{"compound": "amorphous In-Zn oxide (In:Zn = 5:1)", "system": "Zn atom (neighbours O at 2.01, 2.04, 2.07, 2.15 and 2.27 Å; nearest metal Zn at 2.68 Å), defect-free, quenched sample 3", "method": "r²SCAN", "remark": "not checked against measurements; a learned potential made the glass", "initial-state Zn 1s core-level binding energy shift relative to the Zn average in the defect-free film [eV]": 0.10}
{"compound": "H2* + I* → HI* + H* on Mo(110) predosed to 6.2 I per nm²", "system": "supercell area of 1.12 nm²", "method": "r2SCAN+rVV10//rev-vdW-DF2", "remark": "not checked against measurements", "reaction energy with each species adsorbed separately [eV]": 1.14}
{"compound": "monoclinic HfO2(001) between Ti3AlC(001) electrodes", "system": "O atom (bonded to 3 Hf at 2.06 to 2.36 Å and 1 Ti at 2.26 Å; 3.9 Å from the defect's centre; 3.1 Å into the monoclinic HfO2(001) from the electrode's outer plane) at Cl on C's site (0.8 Å into the electrode from the electrode's outer plane) in a stack", "method": "r2SCAN ΔSCF", "remark": "atoms' shifts narrowly missed their lab check; one small model of the interface; includes a wider rearrangement of the stack; the stack's own moments are left out; the oxide's binding energies are probably too high", "Fermi-level-referenced O 1s binding energy (calibrated with one measured line) [eV]": 531.60}
{"compound": "hafnon (HfSiO4)", "system": "pair made of an Al substitutional on Si and a Ti substitutional on Hf, charge +1, spin 1, about C1 symmetry, nucleus: O with 1 Al at 1.80 Å and 2 Hf at 2.20 to 2.36 Å, with the most spin", "method": "HSE06", "isotropic hyperfine parameter a for ¹⁷O [MHz]": -23.7, "anisotropic ¹⁷O hyperfine coupling constant b (A∥ = a + 2b) [MHz]": -62.5, "¹⁷O quadrupole coupling constant [MHz]": -14.4, "asymmetry parameter η": 0.19, "∫(ρ↑ − ρ↓) dV over the atom's Voronoi cell [electrons]": 0.840, "s-projected spin magnetization within the atom's PAW sphere [electrons]": 0.012}
{"compound": "a-InGaZnO (In:Ga:Zn = 1:3:2)", "system": "O atom (bonded to 1 In, 1 Ga and 2 Zn at 1.86 to 2.27 Å), quenched structure 8, no defects", "method": "HSE06 on r2SCAN geometries", "remark": "such values missed their lab check; a learned potential made the glass", "nuclear quadrupole coupling constant C_Q of ¹⁷O [MHz]": 2.50}
{"compound": "elementary step *CH3CH2CHC → *CH3CHCHC + *H on the Si/Ti-terminated (131) facet of TiSi2 (C54 structure, a < b < c)", "method": "RPBE//rev-vdW-DF2", "remark": "not checked against measurements", "reaction energy with each species adsorbed separately [eV]": 0.25}
{"compound": "Ru(0001), with a quarter layer of O in hcp hollows (2×2)", "system": "band of the symmetric Ti-O stretch of O bonded to three Ru and Ti (mixed with the Ru-O stretch of O bonded to three Ru and Ti; one mode per cell) at the reacting site after the step TiCl4 → TiCl3* + Cl*, 1.0 nm² surface cell", "method": "PBEsol", "remark": "the product may have lower forms", "average bond length for the stretching mode [Å]": 1.854}
{"compound": "β-Si3N4(0001) slab terminated by 6.0 NH2 and 6.0 NH per square nanometer of surface", "system": "C atom (in a molecule with no bond to the surface; bonded to N and 3 C; one of 2 alike) of intact adsorbed SiH2(NHtBu)2, surface coverage 0.67 nm⁻²", "method": "r2SCAN on r2SCAN+rVV10 geometries", "net Bader charge of the carbon atom in the ground state [e]": 0.46, "C Bader charge (core-hole state, incl. hole charge) [e]": -0.67, "adsorbate Bader electron gain in the core-hole state (overstates charge transfer)": 0.06}
{"compound": "bare Pd(111)", "system": "C atom (in CO; bonded to O, and to 3 Pd of the surface) of reacted W(CO)6 (split into C5O5W (on Pd) and CO (on Pd)), coverage 0.95 per nm²", "method": "r2SCAN on r2SCAN+rVV10 geometries", "remark": "other products may be lower", "net Bader charge of the carbon atom in the ground state [e]": 0.89, "C Bader charge (core-hole state, incl. hole charge) [e]": 0.19, "adsorbate Bader electron gain in the core-hole state (overstates charge transfer)": 1.16}
{"compound": "the reaction Hf(NH3)Cp2Cl* → HfCp2Cl* + NH3* on Hf/N-terminated HfN(100)", "method": "rev-vdW-DF2", "remark": "this method missed its lab check", "forward activation barrier from the adsorbed reactant [eV]": 0.50}
{"compound": "amorphous In-Zn oxide (In:Zn = 1:2)", "system": "Zn atom (neighbours O at 1.95, 1.96 and 2.03 Å; H at 1.60 Å; nearest metal Zn at 2.69 Å; 1.6 Å from the defect) at interstitial H (charge -1; as H on metal; nearest metals Zn at 1.6 Å, In at 1.8 Å, Zn at 2.4 Å, Zn at 2.9 Å and Zn at 3.1 Å)", "method": "HSE06 ΔSCF on r2SCAN geometries", "remark": "not checked against measurements; a learned potential made the glass; usually not the lowest form at this charge; without the cell's charged background, about 0.2 eV higher per unit of positive charge", "Zn 2p XPS binding energy shift vs. the mean over Zn atoms in the defect-free film [eV]": 0.07}
{"compound": "SiO2/Si(001) interface at a compressive biaxial strain of 1.5%", "system": "Si atom (bonded to 1 O at 1.62 Å and 3 Si at 2.31 to 2.32 Å; bonded to the added O; 8.7 Å into the Si from the other interface) at interstitial O (charge 0; 8.1 Å into the Si from the interface) in a stack", "method": "r2SCAN ΔSCF on HSE06 geometries", "remark": "atoms' shifts narrowly missed their lab check; one small model of the interface; the frozen core made Si's shifts 12% too large in test molecules", "ΔBE(Si 2p) vs. the interior mean of defect-free Si [eV]": 0.58}